With DFT-r2SCAN, we obtain for RuCo₂NiGe₂ in P3m1, No. 156 a magnetic moment per atom of 0.5 Bohr magnetons per atom.
Calculations on Fe₂Ir₃ in C2/m, No. 12 (moments aligned ↑↑↓) with DFT-PBEsol yield a magnetic moment per atom of 0.2 Bohr magnetons per atom.
With DFT-PBEsol, we obtain for Ag₅GaAs in P4/mmm, No. 123 a calculated VBM–CBM gap of 0.0 eV.
Calculations on SrMnP in P4/nmm, No. 129 (at a pressure of 4.5 GPa) with DFT-r2SCAN (remark: doubtful) yield a bulk modulus K of 62 GPa.
With r2SCAN+D3(BJ), we obtain for C₃H₉In in P4₂/n, No. 86 (at a pressure of 4.5 GPa) an electron effective mass of 0.91 mₑ.
With DFT (LDA), we obtain for CoGe₂ in I4/mcm, No. 140 (remark: doubtful: it includes the strain energy of another functional's geometry) an enthalpy of formation of -0.2 eV atom⁻¹.
With optB88-vdW, we obtain for zinc-blende SrO in F-43m (remark: doubtful) a Voigt-Reuss-Hill Poisson ratio ν_VRH of 0.416 and a longitudinal wave speed c_L in a polycrystal of 4.612 km/s. In the lab, SrO (Fm-3m) shows a Poisson's ratio of 0.21 and a longitudinal speed of sound of 5.674 km/s (300 K, Hill average of single-crystal elastic constants).
With PET-OMat-S (machine-learned potential), we obtain for MgHg₂Be₂Te₅ in I4̄m2, No. 119 a bulk modulus K of 41 GPa.